Simulation summary

- MgNiP (space group P6₃/mmc): SevenNet-l3i5 (machine-learned potential) modulus of rigidity (Hill average) 27.62 GPa, VRH-averaged elastic modulus E 75.50 GPa, single-crystal elastic constant C11 201.9 GPa, single-crystal elastic constant C12 143.6 GPa, single-crystal elastic constant C13 51.86 GPa, single-crystal elastic constant C33 86.79 GPa
- GaSc₂Si₂ (space group P4/mbm): PET-OMat-S (machine-learned potential) modulus of rigidity (Hill average) 31.63 GPa, VRH-averaged elastic modulus E 84.87 GPa, single-crystal elastic constant C11 98.66 GPa, single-crystal elastic constant C12 91.09 GPa, single-crystal elastic constant C13 65.67 GPa, single-crystal elastic constant C33 168.2 GPa
- S₂Se₂Sn₇Te₃ (space group R3̄m): DFT (PBEsol) modulus of rigidity (Hill average) 30.90 GPa, VRH-averaged elastic modulus E 77.68 GPa, single-crystal elastic constant C11 93.58 GPa, single-crystal elastic constant C12 28.04 GPa, single-crystal elastic constant C13 40.74 GPa, single-crystal elastic constant C33 73.67 GPa
- AgAlTiZn (space group Pmmm): PET-OMat-S (machine-learned potential) modulus of rigidity (Hill average) 46.84 GPa, VRH-averaged elastic modulus E 121.5 GPa, isotropic Poisson ratio (VRH) 0.297, polycrystalline P-wave velocity 5.044 km s⁻¹, transverse wave speed cT in a polycrystalline solid 2.711 km s⁻¹, elastic Debye temperature θD 356.4 K
- Ni₂Si₂Ta (space group I4/mmm): PET-OMat-S (machine-learned potential) modulus of rigidity (Hill average) 68.33 GPa, VRH-averaged elastic modulus E 183.9 GPa, single-crystal elastic constant C11 248.8 GPa, single-crystal elastic constant C12 170.9 GPa, single-crystal elastic constant C13 168.7 GPa, single-crystal elastic constant C33 272.4 GPa
- S₃SeTe₂Zn₆ (space group P3m1): DFT (PBEsol) modulus of rigidity (Hill average) 28.63 GPa, VRH-averaged elastic modulus E 74.65 GPa, single-crystal elastic constant C11 103.7 GPa, single-crystal elastic constant C12 45.92 GPa, single-crystal elastic constant C13 37.47 GPa
- Cd₄PbSeTe₄ (space group I4/mmm): PET-MAD-S 1.6 (machine-learned potential) modulus of rigidity (Hill average) 24.05 GPa, VRH-averaged elastic modulus E 61.93 GPa, single-crystal elastic constant C11 83.57 GPa, single-crystal elastic constant C12 37.92 GPa, single-crystal elastic constant C13 29.86 GPa, single-crystal elastic constant C33 76.69 GPa
- BeCu₂GeSe₃Te (space group P1): PET-OMat-S (machine-learned potential) modulus of rigidity (Hill average) 29.63 GPa, VRH-averaged elastic modulus E 76.25 GPa, maximum zone-centre vibrational frequency of the computational cell 452.6 1/cm, energy relative to the composition-weighted average of BeCu₂GeTe₄ and BeCu₂GeSe₄ in their I4̄ forms 12.10 meV per atom, isotropic Poisson ratio (VRH) 0.287, polycrystalline P-wave velocity 4.289 km s⁻¹
- Co₆Ga₄MnV (space group C2/m): MACE-MPA-0 (machine-learned potential) modulus of rigidity (Hill average) 75.84 GPa, VRH-averaged elastic modulus E 199.3 GPa, maximum zone-centre vibrational frequency of the computational cell 271.5 1/cm, energy relative to the composition-weighted average of MnCo₃Ga₂ and VCo₃Ga₂ in their Cmmm forms -1.210 meV per atom, isotropic Poisson ratio (VRH) 0.314, polycrystalline P-wave velocity 5.722 km s⁻¹
- CHf₃N₃Nb (space group I4mm): PET-OMat-S (machine-learned potential) modulus of rigidity (Hill average) 147.9 GPa, VRH-averaged elastic modulus E 370.6 GPa, single-crystal elastic constant C11 537.5 GPa, single-crystal elastic constant C12 118.5 GPa, single-crystal elastic constant C13 115.1 GPa, single-crystal elastic constant C33 477.9 GPa
- Br₃INb₂O₂ (space group P1): rVV10 modulus of rigidity (Hill average) 21.82 GPa, VRH-averaged elastic modulus E 53.96 GPa, maximum zone-centre vibrational frequency of the computational cell 436.8 1/cm, energy relative to the composition-weighted average of NbOBr₂ and NbOI₂ in their C2 forms 1.444 meV per atom, isotropic Poisson ratio (VRH) 0.237
- GaIn₄P₃Sb₂ (space group R3m): PET-OMAD-S (machine-learned potential) modulus of rigidity (Hill average) 22.38 GPa, VRH-averaged elastic modulus E 58.85 GPa, single-crystal elastic constant C11 82.16 GPa, single-crystal elastic constant C12 37.27 GPa, single-crystal elastic constant C13 33.34 GPa, single-crystal elastic constant C33 105.8 GPa
- Ag₂FeS₄Si (space group Fmm2): MACE-MPA-0 (machine-learned potential) modulus of rigidity (Hill average) 15.20 GPa, VRH-averaged elastic modulus E 42.08 GPa, maximum zone-centre vibrational frequency of the computational cell 435.9 1/cm, isotropic Poisson ratio (VRH) 0.384, polycrystalline P-wave velocity 4.378 km s⁻¹, transverse wave speed cT in a polycrystalline solid 1.903 km s⁻¹
- FrK3Br4 (space group Cmmm): DFT (PBEsol) modulus of rigidity (Hill average) 7.00 GPa, VRH-averaged elastic modulus E 18.05 GPa, isotropic Poisson ratio (VRH) 0.288, polycrystalline P-wave velocity 2.585 km s⁻¹, transverse wave speed cT in a polycrystalline solid 1.409 km s⁻¹
- BaPbSe2 (space group R-3m): PET-MAD-S 1.6 (machine-learned potential) modulus of rigidity (Hill average) 25.29 GPa, VRH-averaged elastic modulus E 63.60 GPa, single-crystal elastic constant C11 75.53 GPa, single-crystal elastic constant C12 23.59 GPa, single-crystal elastic constant C13 32.34 GPa, single-crystal elastic constant C33 65.69 GPa
- Bi₂CaMg₂N₆Zn (space group P1): DFT (PBEsol) modulus of rigidity (Hill average) 41.23 GPa, VRH-averaged elastic modulus E 109.3 GPa, maximum zone-centre vibrational frequency of the computational cell 653.6 1/cm, energy relative to the composition-weighted average of CaMg₃Bi₂N₆ and CaZn₃Bi₂N₆ in their P1 forms 5.231 meV per atom, isotropic Poisson ratio (VRH) 0.325, polycrystalline P-wave velocity 5.136 km s⁻¹
- platinum diarsenide (space group C2/c): DFT (LDA) modulus of rigidity (Hill average) 55.44 GPa, VRH-averaged elastic modulus E 142.6 GPa, isotropic Poisson ratio (VRH) 0.286, polycrystalline P-wave velocity 4.309 km s⁻¹, transverse wave speed cT in a polycrystalline solid 2.359 km s⁻¹
- AuLi₃Se₂ (space group R3̄c): MACE-MPA-0 (machine-learned potential) modulus of rigidity (Hill average) 13.80 GPa, VRH-averaged elastic modulus E 36.16 GPa, single-crystal elastic constant C11 43.91 GPa, single-crystal elastic constant C12 21.04 GPa, single-crystal elastic constant C13 15.93 GPa, single-crystal elastic constant C33 108.9 GPa
- Ba₄O₁₂PbZr₃ (space group Im3̄m): SevenNet-l3i5 (machine-learned potential) modulus of rigidity (Hill average) 80.23 GPa, VRH-averaged elastic modulus E 202.8 GPa, single-crystal elastic constant C11 263.9 GPa, single-crystal elastic constant C12 83.09 GPa, single-crystal elastic constant C44 74.07 GPa, isotropic Poisson ratio (VRH) 0.264
- Ga₂In₂S₃Se₂Te (space group P1): MACE-MPA-0 (machine-learned potential) modulus of rigidity (Hill average) 14.66 GPa, VRH-averaged elastic modulus E 36.42 GPa, isotropic Poisson ratio (VRH) 0.242, polycrystalline P-wave velocity 3.143 km s⁻¹, transverse wave speed cT in a polycrystalline solid 1.833 km s⁻¹, elastic Debye temperature θD 198.0 K
- AgBaSSeTeY (space group Cmc2₁): PET-OMAD-S (machine-learned potential) modulus of rigidity (Hill average) 27.15 GPa, VRH-averaged elastic modulus E 68.21 GPa, maximum zone-centre vibrational frequency of the computational cell 249.1 1/cm, energy relative to the composition-weighted average of BaYAgSSe₂ and BaYAgSTe₂ in their Cmcm forms 5.752 meV per atom, isotropic Poisson ratio (VRH) 0.256, polycrystalline P-wave velocity 3.722 km s⁻¹
- As₂Ba₂Sr (space group P3̄m1): DFT (PBEsol) modulus of rigidity (Hill average) 13.25 GPa, VRH-averaged elastic modulus E 35.16 GPa, single-crystal elastic constant C11 54.30 GPa, single-crystal elastic constant C12 31.17 GPa, single-crystal elastic constant C13 22.65 GPa
- MgNScTi₂ (space group P4/mmm): PET-MAD-S 1.6 (machine-learned potential) modulus of rigidity (Hill average) 59.60 GPa, VRH-averaged elastic modulus E 152.7 GPa, single-crystal elastic constant C11 192.0 GPa, single-crystal elastic constant C12 109.6 GPa, single-crystal elastic constant C13 72.02 GPa, single-crystal elastic constant C33 164.6 GPa
- Cl₂HRb (space group I4/mcm): PET-OMat-S+D3(BJ) (machine-learned potential) modulus of rigidity (Hill average) 7.23 GPa, VRH-averaged elastic modulus E 18.61 GPa, single-crystal elastic constant C11 26.04 GPa, single-crystal elastic constant C12 13.83 GPa, single-crystal elastic constant C13 8.67 GPa, single-crystal elastic constant C33 19.74 GPa